At the BLYP level, CuLi2S4V (P-42m, No. 111) (remark: doubtful: the cell and its end members may not have kept one structure) shows an energy relative to the composition-weighted average of Cu3VS4 and Li3VS4 in their P-43m forms of -5.717 meV atom⁻¹.